Computed values

harmonic transition-state theory on rev-vdW-DF2 run on reaction Ru(EtCp)(dmpd)* → Ru(CH3C(CH)CHC(CH2)CH3)(EtCp)* + H* on Ru(10-15) precovered with 11.8 H per nm², 1.69 nm² cell, dmpd: 2,4-dimethylpentadienyl (remark: this method missed its lab check on clean surfaces' barriers; may be too fast, as any rise to the separated fragments isn't counted) finished: log10 of the forward rate constant in s⁻¹ at 200 °C = 13.0, log10 of the forward rate constant in s⁻¹ at 300 °C = 13.1, log10 of the forward rate constant in s⁻¹ at 400 °C = 13.1, log10 of the reactive sticking coefficient at 300 °C, neglecting site blocking by the layer = 0.0